{"compound": "rutile TiO2 with 2 Ti replaced by Al and 1 oxygen vacancy in a supercell of 8 formula units", "system": "epitaxial (100) film at a biaxial strain of -1%, most stable of the arrangements tested, P1 structure, in the ideal rutile frame", "method": "PBEsol on r2SCAN+rVV10 geometries", "remark": "not checked against measurements", "mean Born effective charge Z*aa of O [e]": -2.57, "mean O BEC along b [e]": -2.51, "average Born effective charge of O along the c axis [e]": -3.03}
{"compound": "rutile TiO2 with 2 Ti replaced by Al and 1 oxygen vacancy in a supercell of 24 formula units", "system": "lowest arrangement found, stress-free, space group Amm2, the ideal rutile cell's axes a ≤ b", "method": "PBEsol on r2SCAN+rVV10 geometries", "remark": "not checked against measurements", "mean Born effective charge Z*aa of O [e]": -2.85, "mean O BEC along b [e]": -2.85, "average Born effective charge of O along the c axis [e]": -3.54}
{"compound": "rutile TiO2–SnO2 with (001) superlattice ordering", "system": "orthorhombic Amm2, 3:3 cation planes per period, zero-stress geometry, ideal rutile frame with a ≤ b", "method": "PBEsol on r2SCAN+rVV10 geometries", "remark": "not checked against measurements", "mean Born effective charge Z*aa of O [e]": -2.53, "mean O BEC along b [e]": -2.53, "average Born effective charge of O along the c axis [e]": -2.86}
{"compound": "Ruddlesden-Popper Sr2TiO4 with 2 La_Sr + 2 Na_Sr in a supercell of 4 formula units", "system": "lowest arrangement found, stress-free, space group Cmm2, the ideal Ruddlesden-Popper cell's axes a ≤ b", "method": "PBEsol on r2SCAN+rVV10 geometries", "remark": "not checked against measurements", "mean Born effective charge Z*aa of O [e]": -2.85, "mean O BEC along b [e]": -2.86, "average Born effective charge of O along the c axis [e]": -2.51}
{"compound": "perovskite SrSnO3", "system": "(110) film at +2% biaxial strain, space group Pnma, pseudocubic axes a ≤ b", "method": "PBEsol on r2SCAN+rVV10 geometries", "remark": "not checked against measurements", "mean Born effective charge Z*aa of O [e]": -2.27, "mean O BEC along b [e]": -2.27, "average Born effective charge of O along the c axis [e]": -2.30}
{"compound": "rutile TiO2–SiO2 with (101) superlattice ordering", "system": "P21/c phase, 2/2 stacking of cation planes, no applied stress, in the undistorted rutile frame", "method": "PBEsol on r2SCAN+rVV10 geometries", "remark": "not checked against measurements", "mean Born effective charge Z*aa of O [e]": -2.36, "mean O BEC along b [e]": -2.48, "average Born effective charge of O along the c axis [e]": -2.68}
{"compound": "anatase TiO2 with 1 Y for Ti and 1 interstitial H in 16 formula units", "system": "lowest arrangement found, stress-free, space group Pm, the ideal anatase cell's axes a ≤ b", "method": "PBEsol on r2SCAN+rVV10 geometries", "remark": "not checked against measurements", "mean Born effective charge Z*aa of O [e]": -3.07, "mean O BEC along b [e]": -3.14, "average Born effective charge of O along the c axis [e]": -2.76, "mean Born effective charge Z*aa of H [e]": 0.49, "mean H BEC along b [e]": 0.64, "average Born effective charge of H along the c axis [e]": 0.39}
{"compound": "Be-doped rock-salt MgO (4 Be replacing Mg in 16 formula units)", "system": "(111)-oriented film, +1% biaxial epitaxial strain, one SQS supercell, P1 symmetry, apc ≤ bpc ≤ cpc", "method": "PBEsol on r2SCAN+rVV10 geometries", "remark": "not checked against measurements; for one orientation of the dopants", "mean Born effective charge Z*aa of O [e]": -1.94, "mean O BEC along b [e]": -1.95, "average Born effective charge of O along the c axis [e]": -1.94}
{"compound": "anatase-phase TiO2 in which carbon replaces 1 of the titanium atoms in 8 formula units", "system": "stress-free, space group P1, the ideal anatase cell's axes a ≤ b", "method": "PBEsol on r2SCAN+rVV10 geometries", "remark": "not checked against measurements", "mean Born effective charge Z*aa of O [e]": -2.84, "mean O BEC along b [e]": -2.60, "average Born effective charge of O along the c axis [e]": -2.51}
{"compound": "perovskite CaTiO3 with 3 La for Ca and 3 Al for Ti in 8 formula units", "system": "one quasi-random cell, stress-free, space group P1, pseudocubic axes a ≤ b ≤ c", "method": "PBEsol on r2SCAN+rVV10 geometries", "remark": "not checked against measurements", "mean Born effective charge Z*aa of O [e]": -2.79, "mean O BEC along b [e]": -2.82, "average Born effective charge of O along the c axis [e]": -2.74}
{"compound": "CaTiO3-based perovskite alloy with 4 Y on the Ca sublattice and 4 Al on the Ti sublattice per 8 formula units", "system": "SG P1, 1 SQS cell, unstressed, pc axes a ≤ b ≤ c", "method": "PBEsol on r2SCAN+rVV10 geometries", "remark": "not checked against measurements", "mean Born effective charge Z*aa of O [e]": -2.59, "mean O BEC along b [e]": -2.62, "average Born effective charge of O along the c axis [e]": -2.59}
{"compound": "rutile TiO2 with 2 Ti replaced by Y and 1 oxygen vacancy in a supercell of 8 formula units", "system": "most stable candidate in the search, (101) layer of P1 symmetry locked in plane to the MoO2 lattice, rutile prototype axes", "method": "PBEsol on r2SCAN+rVV10 geometries", "remark": "not checked against measurements", "mean Born effective charge Z*aa of O [e]": -2.53, "mean O BEC along b [e]": -2.66, "average Born effective charge of O along the c axis [e]": -2.99}